Calculated properties

Task: estimate the r2SCAN+rVV10 result for cubic ZnCr2Te4 in Fd-3m, #227.
Answer: mean on site force constant (Zn) 79 N/m, mean on site force constant (Cr) 146 N/m and mean on site force constant (Te) 120 N/m

Q: What does DFT (r2SCAN) give for orthorhombic thallium tetrafluoroborate in Pnma, #62?
A: The mean on site force constant (Tl) is 30 N/m, the mean on site force constant (B) is 581 N/m and the mean on site force constant (F) is 210 N/m.

Q: What does DFT (r2SCAN) give for hexagonal NdZn5 in P6/mmm, #191?
A: The mean on site force constant (Nd) is 97 N/m and the mean on site force constant (Zn) is 82 N/m.

Q: What does DFT (r2SCAN) give for alpha-gadolinium pyrosilicate?
A: The mean on site force constant (Gd) is 215 N/m, the mean on site force constant (Si) is 727 N/m and the mean on site force constant (O) is 294 N/m.

Task: estimate the DFT (r2SCAN) result for tetragonal HfZr2Pt4Sb4 in I-42m, #121.
Answer: mean on site force constant (Hf) 217 N/m, mean on site force constant (Zr) 206 N/m, mean on site force constant (Pt) 174 N/m and mean on site force constant (Sb) 158 N/m

Task: estimate the r2SCAN+rVV10 result for SnBrCl in Pnma.
Answer: mean on site force constant (Sn) 61 N/m, mean on site force constant (Br) 44 N/m and mean on site force constant (Cl) 54 N/m

Q: What does DFT (r2SCAN) give for rhombohedral Ti2AlN in R3m, #160?
A: The mean on site force constant (Ti) is 252 N/m, the mean on site force constant (Al) is 106 N/m and the mean on site force constant (N) is 263 N/m.

Q: What does DFT (r2SCAN) give for LaHfSbO6 in P-31c?
A: The mean on site force constant (La) is 142 N/m, the mean on site force constant (Hf) is 380 N/m, the mean on site force constant (Sb) is 592 N/m and the mean on site force constant (O) is 204 N/m.

Q: What does r2SCAN+rVV10 give for Ba3Al2P4 in C2/c?
A: The mean on site force constant (Ba) is 66 N/m, the mean on site force constant (Al) is 145 N/m and the mean on site force constant (P) is 116 N/m.

Q: What does r2SCAN+U give for monoclinic La2NiAlO6 in C2/m, #12?
A: The mean on site force constant (La) is 180 N/m, the mean on site force constant (Ni) is 383 N/m, the mean on site force constant (Al) is 274 N/m and the mean on site force constant (O) is 176 N/m.

Task: estimate the r2SCAN+rVV10 result for monoclinic C6H8KN5O2 in C2/c, #15.
Answer: mean on site force constant (K) 50 N/m, mean on site force constant (C) 804 N/m, mean on site force constant (O) 518 N/m, mean on site force constant (N) 595 N/m and mean on site force constant (H) 239 N/m

Q: What does r2SCAN+rVV10 give for tetragonal MgHgSn2As4 in I-4, #82?
A: The mean on site force constant (Mg) is 95 N/m, the mean on site force constant (Hg) is 72 N/m, the mean on site force constant (Sn) is 163 N/m and the mean on site force constant (As) is 141 N/m.

Task: estimate the r2SCAN+U+rVV10 result for triclinic In2Cr3F8 in P-1, #2.
Answer: mean on site force constant (In) 60 N/m, mean on site force constant (Cr) 257 N/m and mean on site force constant (F) 104 N/m

Task: estimate the DFT (r2SCAN) result for tetragonal Ti2Pt2InBi in I-42d, #122.
Answer: mean on site force constant (Ti) 134 N/m, mean on site force constant (Pt) 186 N/m, mean on site force constant (In) 162 N/m and mean on site force constant (Bi) 183 N/m

Q: What does r2SCAN+rVV10 give for Ba2AuSb in Fm-3m?
A: The mean on site force constant (Ba) is 49 N/m, the mean on site force constant (Au) is 15 N/m and the mean on site force constant (Sb) is 64 N/m.

Task: estimate the DFT (r2SCAN) result for tetragonal AgAu2O4 in I41/a, #88.
Answer: mean on site force constant (Ag) 134 N/m, mean on site force constant (Au) 465 N/m and mean on site force constant (O) 218 N/m

Task: estimate the DFT (r2SCAN) result for Yb2Sn in P63/mmc.
Answer: mean on site force constant (Yb) 65 N/m and mean on site force constant (Sn) 79 N/m

Task: estimate the r2SCAN+U result for tetragonal CrNb2O6 in P42/mnm, #136.
Answer: mean on site force constant (Cr) 337 N/m, mean on site force constant (Nb) 340 N/m and mean on site force constant (O) 199 N/m

Q: What does DFT (r2SCAN) give for hexagonal Ti5P3 in P63/mcm, #193?
A: The mean on site force constant (Ti) is 172 N/m and the mean on site force constant (P) is 188 N/m.

Task: estimate the r2SCAN+rVV10 result for cubic Cd4TeSe3 in P-43m, #215.
Answer: mean on site force constant (Cd) 85 N/m, mean on site force constant (Te) 119 N/m and mean on site force constant (Se) 112 N/m

Task: estimate the r2SCAN+U result for monoclinic SrLaCoFeO6 in Cm, #8.
Answer: mean on site force constant (Sr) 122 N/m, mean on site force constant (La) 142 N/m, mean on site force constant (Co) 416 N/m, mean on site force constant (Fe) 259 N/m and mean on site force constant (O) 146 N/m

Q: What does DFT (r2SCAN) give for K2SO4 in Pnma?
A: The mean on site force constant (K) is 42 N/m, the mean on site force constant (S) is 1238 N/m and the mean on site force constant (O) is 345 N/m.

Q: What does r2SCAN+rVV10 give for HfTe5 in Cmcm?
A: The mean on site force constant (Hf) is 175 N/m and the mean on site force constant (Te) is 91 N/m.

Q: What does DFT (r2SCAN) give for In2CrS4 in Imma?
A: The mean on site force constant (In) is 125 N/m, the mean on site force constant (Cr) is 114 N/m and the mean on site force constant (S) is 115 N/m.